Simulation summary

the coincidence interface of RuAl(110) with Ti-terminated TiN(111), matched at 13:21 surface cells, rotated by 11.3°, TiN strained by 1.7% and -1.2% by DFT-PBEsol (remark: the same calculation in r2SCAN missed its lab check; an idealized interface) -> work of adhesion of the interface 4.80 J m⁻²
the reaction Mo((CH3)3CN)2(N(CH3)2)2(g) + 8 H2O(g) → Mo(s) + 2 CH3C(CH2)CH3(g) + 4 CO2(g) + 15 H2(g) + 2 N2(g) by RPBE//rev-vdW-DF2 (remark: this method missed its lab check, putting depositions too far uphill) -> reaction energy from total electronic energies 5.66 eV, Δ_rG at 200 °C, p_i = 1 bar for every gas -5.56 eV, Δ_rG at 300 °C, p_i = 1 bar for every gas -7.27 eV, Δ_rG at 400 °C, p_i = 1 bar for every gas -9.02 eV
Ru(cyclo[C(CHCH3)CHCHCHCH])(EtCp) adsorbed on Ru/Si-terminated CsCl-type RuSi(110) by rev-vdW-DF2 (remark: this method missed its lab check) -> formation energy w.r.t. Ru(s) + CH4(g) + H2(g) 13.70 eV
crystalline Ir (space group Fm-3m), etch reaction Ir(s) + 2 HCOOH(g) → Ir(HCOO)2(g) + H2(g) by r2SCAN+rVV10 -> overall reaction energy per atom removed 4.09 eV
TiN(001)–amorphous HfO2–TiN(001) junction with O added at an areal density of 5.2 nm⁻², O atom (bonded to 3 Hf at 2.04 to 2.18 Å; 2.5 Å from the defect's centre; 4.4 Å into the amorphous HfO2 from the electrode's outer plane) at interstitial O (4.3 Å into the amorphous HfO2 from the electrode's outer plane) in a stack by PBEsol ΔSCF on r2SCAN geometries (remark: atoms' shifts narrowly missed their lab check; one small model of the interface; the stack has a lower, rebuilt form; includes a wider rearrangement of the stack; atoms move off their sites) -> defect-induced shift in the O 1s binding energy of the same atom -0.70 eV, initial-state term of ΔE_B(O 1s) relative to the same atom in the defect-free model -0.76 eV, final-state term of ΔE_B(O 1s) relative to the same atom in the defect-free model 0.06 eV
ring opening of adsorbed cyclo[CCHCHCHCH] to adsorbed CHCHCHCHC on the Si-terminated (011) surface of PtSi (lattice parameters b < a < c) by optB88-vdW//rev-vdW-DF2 (remark: not checked against measurements; the surface itself rearranges) -> Δ_rE for separately adsorbed species 0.59 eV
InN (space group P63mc), I1 stacking fault on (0001), with 10×10²⁰ free holes per cm³ by PBEsol on r2SCAN geometries (remark: not checked against measurements) -> fault energy per unit area 33.5 mJ/m²
SiH3CH2CHCH2* → CH2CHCH2* + SiH3* over the Si-terminated (011) facet of IrSi (b < a < c) by RPBE//rev-vdW-DF2 (remark: a pose with a barely broken bond is lower; it probably has a faster way to split) -> forward barrier E_a,fwd, referenced to the adsorbed reactant 1.52 eV
interstitial H in amorphous In-Sn oxide (In:Sn = 9:1), charge -1, with H bonded to In at 1.90 Å, In at 1.97 Å, and 2.52 Å from the nearest O by DFT-r2SCAN (remark: a learned potential made the glass; this method's wavenumbers just missed their lab check) -> ω_max of H (harmonic) 1496 cm⁻¹, Bader charge on H -0.47 e
an isolated pair of neutral Al and K atoms, lowest electronic state found, relative to the separate atoms by scalar-relativistic ωB97M-V (remark: not checked against measurements) -> interaction energy at a separation of 1.5 Å 12.59 eV, interaction energy at a separation of 1.6 Å 9.116 eV, interaction energy at a separation of 1.8 Å 4.992 eV, interaction energy at a separation of 2 Å 2.756 eV, interaction energy at a separation of 2.2 Å 1.425 eV, interaction energy at a separation of 2.4 Å 0.629 eV
bixbyite indium oxide, complex formed by C on the O site and N on the O site, charge +3, atom: N with 1 C at 1.29 Å and 3 In at 2.22 to 2.42 Å, part of the defect by PBEsol ΔSCF on r2SCAN geometries (remark: such values missed their lab check) -> N 1s BE shift referenced to the nitrogen-on-oxygen defect with charge -1 3.15 eV
Cu/TiN/Cu sandwich with fcc (111) metal and a 7-plane, Ti-terminated B1 TiN(111) interlayer, bottom-to-top order, 13:9:13 commensurate interface supercell (surface cells per layer), max. strain 1%, layer-to-layer twist of close-packed rows 14°, then 14°, top and bottom electrodes aligned by RPBE (remark: the same calculation in r2SCAN missed its lab check; an idealized interface) -> adhesion strength as work of adhesion, TiN to overlying Cu 3.01 J m⁻²
gas-phase dissociative electron attachment e⁻ + GeF4(NCMe) → GeF4⁻ + MeCN, NCMe: acetonitrile by B2GP-PLYP-D3(BJ)//ωB97X-D3(BJ) (remark: not checked against measurements) -> thermodynamic threshold (T = 0 K) -1.06 eV
InP (indium phosphide), Sb on the In site, neutral charge state, defect density 1×10²⁰ cm⁻³ by r2SCAN + T-matrix and Boltzmann transport (remark: this method missed its lab check) -> average phonon-defect scattering rate at 0.5 THz due to force-constant changes only 1.3 ns⁻¹, average phonon-defect scattering rate at 1 THz due to force-constant changes only 70 ns⁻¹, average phonon-defect scattering rate at 1.5 THz due to force-constant changes only 160 ns⁻¹, average phonon-defect scattering rate at 2 THz due to force-constant changes only 53 ns⁻¹, average phonon-defect scattering rate at 3 THz due to force-constant changes only 23 ns⁻¹
pseudomorphic Mo overlayer on Nb(110) by r2SCAN+rVV10 (remark: this method missed its lab check on wetting) -> layer 1 addition energy per atom, relative to the equilibrium bulk metal (negative: wets) 0.32 eV, ΔE per atom for adding monolayer 2 from unstrained bulk metal 0.05 eV, ΔE per atom for adding monolayer 3 from unstrained bulk metal 0.10 eV, surface energy change Δγ at 1 ML, with the film metal referenced to its bulk 0.67 J m⁻², E_b(1 ML) = (E_slab + N E_atom − E_ML/slab)/N 5.66 eV, energy per film atom to move the first monolayer from on top of the substrate to just below its top layer -0.38 eV
low-density a-InGaZnO4 model with ρ = 4.75 g·cm⁻³, O atom (of a hydroxyl; neighbours Zn at 2.02 Å (which has 4 O), Zn at 2.12 Å (4 O), In at 2.15 Å (5 O); H at 0.978 Å; 0.98 Å from the defect) at interstitial H (charge +1; as a hydroxyl; nearest metals Zn at 2.3 Å, Zn at 2.4 Å, In at 2.6 Å, Zn at 2.7 Å and Ga at 2.9 Å) by r2SCAN with a full core hole (remark: such values missed their lab check; a learned potential made the glass) -> O K-edge onset energy relative to that of the same atom in the defect-free cell 2.42 eV, E_centroid(with defect) − E_centroid(without defect) for the same atom's O K-edge absorption 0.98 eV
β-Ga2O3 (C2/m) with Zr on 2.5% of the Ga sites (9.5×10²⁰ cm⁻³), periodic array of neutral dopants, site beside 6 O, at the undoped r2SCAN lattice, no spin-orbit coupling by DFT-r2SCAN (remark: the same calculation in HSE06 missed its lab check) -> rigid-band optical effective mass of the undoped host along the a axis at the same electron density 0.436 m0, optical (conductivity) effective mass of electrons in the b direction (undoped host, RBA, same carrier density) 0.424 m0, electron optical effective mass perpendicular to both a and b from the rigid bands of the pristine host at equal carrier density 0.417 m0
gaseous AlMe2(OPh)⁻, doublet, anion of: dimethyl(phenoxo)aluminium by ωB97X-D3(BJ) -> Hirshfeld charge of the aluminum atom 0.17 e, Hirshfeld group charge of each methyl ligand -0.33 e, Hirshfeld charge on the phenoxo ligand -0.51 e, Hirshfeld spin density on Al 0.74, Hirshfeld spin density on each methyl ligand 0.09, Hirshfeld spin population on the phenoxo ligand 0.09
amorphous Si3N4, surface groups: 4.3 NH2/nm² + 4.3 NH/nm², reaction N-H* + MoCp2H2 → N-MoH(C5H5)2* + H2 (MoCp2H2 = bis(cyclopentadienyl)dihydridomolybdenum), 1.16 nm² supercell, gas pressure 10 Pa by transition-state theory on r2SCAN+rVV10 (remark: this method missed its lab check on sticking probabilities; its edge-sharing tetrahedra may be unusually reactive; one patch of a glass that a learned potential made; the slab has a lower form; with estimated vibrations) -> log10 of net reaction events per site per second at 150 °C, disregarding competing reactions -22.6, log10 of net reaction events per site per second at 250 °C, disregarding competing reactions -18.6, log10 of net reaction events per site per second at 350 °C, disregarding competing reactions -15.8, log10 of net reaction events per site per second at 450 °C, disregarding competing reactions -13.8
bare α-Al2O3(0001), ordered monolayer of the carboxylic acid C13H26O2 (R-COOH → RCOO* + H*, R = dodecyl, H* on a surface anion), 3.41 molecules per nm², 2 per cell by rev-vdW-DF2 (remark: this kind of calculation missed its lab check) -> monolayer height, measured from the uncoated surface's highest atom to the molecules' highest atom with H omitted 12.1 Å
m-hafnium oxide, Pd on the Hf site by DFT-HSE06 -> shortest Pd–O separation, defect charge -3 2.06 Å, displacement of Pd from the lattice site in charge state -3 0.77 Å, shortest Pd–O separation, defect charge -4 1.95 Å, displacement of Pd from the lattice site in charge state -4 1.25 Å
cleavage of the AlO–Cl bond in gas-phase AlOCl by B2GP-PLYP-D3(BJ)//ωB97X-D3(BJ) (remark: not checked against measurements) -> bond dissociation energy at 0 K 4.50 eV
bilayer of MoSSe (S-Mo-Se from the bottom) on MoSSe (Se-Mo-S from the bottom) with its upper layer shifted 5/6 of the cell's long diagonal from AbA AcA stacking, sites lettered from the bottom, anions in capitals, AbA BaB is at 1/3 by r2SCAN+rVV10 (remark: not checked against measurements) -> ΔE relative to AbA BaB stacking 46.86 meV per unit cell, van der Waals gap (distance between facing atomic planes) 3.439 Å
gaseous Hdmae, name: 2-dimethylaminoethanol by CCSD(T)//ωB97X-D3(BJ) -> vertical IE 8.89 eV, adiabatic ionisation potential (AIP) 7.69 eV